First-principles data

monoclinic ZrO2 (space group P21/c), Mn on Zr's site, charge +2, spin 1/2, about C1 symmetry, nucleus: O with 1 Mn at 2.00 Å and 2 Zr at 2.33 to 2.50 Å, 2.0 Å from the atom with the most spin / r2SCAN on HSE06 geometries (remark: the ground state is unsure; may be spin-contaminated) / quadrupole coupling eQVzz/h of ¹⁷O: -11.9 MHz / net spin on the atom (in its Voronoi cell): -0.865 electrons
α-aluminium oxide (space group R-3c), V_{Al}-C_{Al} pair, charge 0, spin 1, about C1 symmetry, nucleus: O with 3 Al at 1.87 to 1.94 Å, 9.36 Å from the atom with the most spin / r2SCAN on HSE06 geometries (remark: the ground state is unsure) / quadrupole coupling eQVzz/h of ¹⁷O: -10.8 MHz / net spin on the atom (in its Voronoi cell): 0.676 electrons
monoclinic hafnium dioxide (space group P21/c), Y_{Hf}-Lu_{Hf} pair, charge -1, spin 1/2, about C1 symmetry, nucleus: O with 2 Hf at 2.00 to 2.09 Å and 1 Lu at 2.16 Å, 2.78 Å from the atom with the most spin / r2SCAN on HSE06 geometries (remark: this charge is never the stable one) / quadrupole coupling eQVzz/h of ¹⁷O: 1.28 MHz / net spin on the atom (in its Voronoi cell): 0.052 electrons
HfSiO4 (hafnium orthosilicate) (space group I41/amd), H_{i}-Al_{Si} pair, charge +1, spin 1/2, about C1 symmetry, nucleus: O with 1 Al at 1.81 Å and 2 Hf at 2.20 to 2.33 Å, with the most spin / r2SCAN on HSE06 geometries / quadrupole coupling eQVzz/h of ¹⁷O: -11.1 MHz / net spin on the atom (in its Voronoi cell): 0.674 electrons
ordered Hf0.5Zr0.5O2 (space group Pc), Y_{Zr}-Ta_{Hf} pair, polar orthorhombic phase, Hf and Zr in alternate (001) planes, charge -1, spin 1/2, about C1 symmetry, nucleus: O with 1 Ta at 2.14 Å, 2 Zr at 2.14 to 2.28 Å and 1 Hf at 2.22 Å, 2.14 Å from the atom with the most spin / r2SCAN on HSE06 geometries / quadrupole coupling eQVzz/h of ¹⁷O: 0.93 MHz / net spin on the atom (in its Voronoi cell): 0.037 electrons
zircon (ZrSiO4), P_{Si}, charge 0, spin 1/2, about Cs symmetry, nucleus: O with 1 Si at 1.61 Å and 2 Zr at 2.19 Å, 2.19 Å from the atom with the most spin / PBEsol on HSE06 geometries (remark: this charge is never the stable one; not a gapped ground state in this method; the sign means little, as η is near 1) / quadrupole coupling eQVzz/h of ¹⁷O: -2.45 MHz
MgO (magnesia), Ti_{Mg}-B_{Mg} pair, charge +1, spin 1, about C1 symmetry, nucleus: O with 5 Mg at 2.09 to 2.13 Å and 1 Ti at 2.13 Å, 2.13 Å from the atom with the most spin / r2SCAN on HSE06 geometries / quadrupole coupling eQVzz/h of ¹⁷O: 0.57 MHz / net spin on the atom (in its Voronoi cell): 0.037 electrons